Calculated properties

| compound | symmetry | case | theory | remark | result |
|---|---|---|---|---|---|
| reactant complex of the gas-phase abstraction Pt(MeCp)(CH3)3 + H → Pt(cyclo[C(CH2)CHCHCHCH])(CH3)3 + H2 | - | doublet spin state | r²SCAN-D4//ωB97X-D3(BJ) | not checked against measurements | enthalpy at 298 K relative to the separated reactants 0.6 kJ/mol |
| hydroxylated monoclinic ZrO2(-111), with 4.5 bridging OH per nm² | - | reaction O-H* + Mo(NMe2)4 → O-Mo(NMe2)3* + HNMe2 (Mo(NMe2)4 = tetrakis(dimethylamido)molybdenum), 1.33 nm² cell | rev-vdW-DF2//r²SCAN+rVV10 | not checked against measurements; its electronic state is in doubt; the gaseous product is hardly bound there | reaction energy (from the separated reactants to the adsorbed products) -0.62 eV |
| clean (0001) surface of ruthenium | - | band of the antisymmetric Mo-F stretch of F bonded to Mo and Ru (one mode per cell) at the reacting site after the step MoF6 → MoF5* + F*, computational cell 1.0 nm² in area | DFT (PBEsol) | not checked against measurements; the product may have lower forms | infrared intensity (per cell, field normal to the surface) 0.0 km/mol |
| wurtzite aluminum nitride | - | As at the Al position (AsAl), neutral defects, 1 × 10²⁰ cm⁻³, directionally averaged | r²SCAN + T-matrix and Boltzmann transport | this method missed its lab check | reduction of the lattice thermal conductivity at 300 K 66 %; added thermal resistivity at 300 K 5.5 m K/kW |
| BaCu4As2 | R-3m | r2SCAN-optimized geometry | LAK | - | ballistic conductance per area (across the (0001) plane) 0.172 ×10¹⁵ S/m²; ballistic conductance per area (across the (10-10) plane) 0.230 ×10¹⁵ S/m²; ballistic conductance per area (across the (11-20) plane) 0.227 ×10¹⁵ S/m²; ballistic conductance per area (across the (10-11) plane) 0.231 ×10¹⁵ S/m² |
| amorphous SiO2 with 4.1 OH per nm² | - | etch step (*O)3Si(OH) + HF(g) + HF(g) → (*O)2SiF(OH) + *OH + HF(g) (HF breaking the Si-O back bond, with a second HF as the proton's relay), at a site where one Si atom starts bonded to O at 1.59, O at 1.61, O at 1.64, O at 1.65 Å, 1.45 nm² cell | RPBE//r²SCAN+rVV10 | not checked against measurements; one patch of a glass that a learned potential made; one site of one small amorphous model; the surface is metastable, as it has a lower form | co-adsorption energy of both molecules before reaction (negative if bound) -0.76 eV; reaction energy (from the separated reactants to the separated products) 0.32 eV; reaction energy (from the separated reactants to the separated products, at the best site found) -1.25 eV; reaction energy (from the separated reactants to the adsorbed products, before desorption) 0.24 eV |
| F_O defect in a-In-Ga-O (In/Ga = 1/2) | - | threefold O site in the pristine host, with Ga at 1.82 Å and In at 2.10 and 2.21 Å | HSE06 (relaxed in HSE06) | a learned potential made the glass; not checked against measurements; one site in one model; includes a lasting rearrangement of the glass | transition level below conduction band (+1/-1) -0.40 eV |
| the gas-phase reaction WF6 + HOSiH2OSiH2OH → W(OSiH2OSiH2OH)F5 + HF | - | second reactant: a molecular model of a pair of neighbouring silanols; surface modeled: silica | ωB97M-V//ωB97X-D3(BJ) | not checked against measurements; a proton relay through the neighboring OH wasn't searched, and can be far lower | activation enthalpy at 298 K (from separated reactants, singlet path) 48.4 kJ/mol |
| H segregant at the Ti-terminated Ru(0001)/TiN(111) coincidence interface | - | 1 solute per 1.01 nm², 16:13 surface unit cell match, twist angle 13.9°, TiN strain 0.3% and 0.3% | DFT (PBEsol) | the same calculation in r2SCAN missed its lab check; an idealized interface, with no sites tried inside the TiN; the conductor would break within itself first | Rice-Wang change in the work of separation per solute atom (negative if embrittling) (solute on the Ru fracture surface) -0.42 eV |
| bare CoSi2(111), ending in a Si-Co-Si trilayer | - | C atom (bonded to 3 H and C; one of 3 alike) of intact adsorbed tBuNH2, coverage 0.91 per nm² | RPBE ΔSCF on r²SCAN+rVV10 geometries | not checked against measurements; the hole is probably overscreened in this small cell | core-level C 1s binding-energy shift (relative to C bonded to 3 H and C in gaseous tBuNH2, after adding the adsorbate-free surface's work function) -0.19 eV |
| Al3Nb | I4/mmm | Ru on Al's site, the 4d Al site, D022 structure | r2SCAN meta-GGA | - | relaxation volume (256-site supercell) 1.6 Å³; distance from the defect atom to the nearest Al atom 2.63 Å; Bader charge of the Ru defect atom -2.97 e |
| isolated system of one neutral sodium atom and one neutral cadmium atom | - | lowest-energy state found, classical scattering from the repulsive branch, as a function of c.m. collision energy | scalar-relativistic CCSD(T) | not checked against measurements | momentum-transfer cross section (at 100 eV) 3.60 Å²; momentum-transfer cross section (at 300 eV) 2.12 Å²; momentum-transfer cross section (at 1000 eV) 1.03 Å²; momentum-transfer cross section (at 3000 eV) 0.490 Å² |